gallium zinc oxide (amorphous, 1 Ga per 2 Zn), metal with a share of the trapped electrons at an O vacancy holding one H (charge -1; with two electrons trapped on metals); LAK ΔSCF on r2SCAN geometries (remark: not checked against measurements; a learned potential made the glass; some sites include a lasting rearrangement of the glass; most sites are probably less stable than at charge +1); 1-sigma scatter of the Ga 2p core-electron binding energy shift (ΔCEBE) across 4 sites where the atom concerned is gallium: 0.23 eV
amorphous In-Ga-Zn oxide (In:Ga:Zn = 1:3:2), nearest metal to an H on metal at an O vacancy holding one H (charge -1; with two electrons trapped on metals); r2SCAN ΔSCF (remark: not checked against measurements; a learned potential made the glass; some sites may ionize in a larger cell; some sites include a lasting rearrangement of the glass; most sites are probably less stable than at charge +1); 1-sigma scatter of the Ga 2p core-electron binding energy shift (ΔCEBE) across 10 sites where the atom concerned is gallium: 0.21 eV
gallium zinc oxide (amorphous, 1 Ga per 1 Zn), metal with a share of the trapped electrons at interstitial H (charge -1; with two electrons trapped on metals); LAK ΔSCF on r2SCAN geometries (remark: not checked against measurements; a learned potential made the glass; some sites may ionize in a larger cell; most sites include a lasting rearrangement of the glass; most sites are probably less stable than at charge +1); 1-sigma scatter of the Ga 2p core-electron binding energy shift (ΔCEBE) across 6 sites where the atom concerned is gallium: 0.33 eV; 1-sigma scatter of the Zn 2p core-electron binding energy shift (ΔCEBE) across 10 sites where the atom concerned is zinc: 0.40 eV
amorphous InGaZnO4 of low density (4.75 g/cm³), metal atom (of those within 4 Å) whose 1s level changes most at interstitial H (charge +1); HSE06 ΔSCF on r2SCAN geometries (remark: not checked against measurements; a learned potential made the glass; some sites include a lasting rearrangement of the glass); 1-sigma scatter of the Ga 2p core-electron binding energy shift (ΔCEBE) across 10 sites where the atom concerned is gallium: 0.42 eV; 1-sigma scatter of the In 3d core-electron binding energy shift (ΔCEBE) across 11 sites where the atom concerned is indium: 0.24 eV